{"compound": "thermal ALD of Ru on Ru(0001) from Ru3(CO)12, then O2, then NH3", "system": "doses: 10 Pa for 2 s then 100 Pa for 10 s then 100 Pa for 10 s, with 5 s purges", "method": "a mean-field microkinetic model on optB88-vdW//rev-vdW-DF2 (worse than guessing on published processes)", "remark": "this model missed its lab check; the model has no sink for the precursor's carbon, so any that stays limits growth; unlimited, CVD-like growth from an endless supply of gas, with solid C favoured", "net Ru growth per cycle (300 °C) [atoms/nm²]": 250000, "net Ru growth per cycle (400 °C) [atoms/nm²]": 140000}
{"compound": "thermal ALD of RuSi on Ru/Si-terminated CsCl-type RuSi(110) from Ru(tmm)(CO)3, then SiH2Cl2", "system": "doses: 10 Pa for 2 s then 100 Pa for 10 s, with 5 s purges, tmm: trimethylenemethane", "method": "a mean-field microkinetic model on r2SCAN+rVV10//rev-vdW-DF2 (worse than guessing on published processes)", "remark": "this model missed its lab check; the model has no sink for the precursor's carbon, so any that stays limits growth; some by-products' volatility is assumed; no growth of RuSi; that may be false, as this functional puts deposition too far uphill", "net Ru growth per cycle (300 °C) [atoms/nm²]": 0.11, "net Si growth per cycle (300 °C) [atoms/nm²]": 0.16}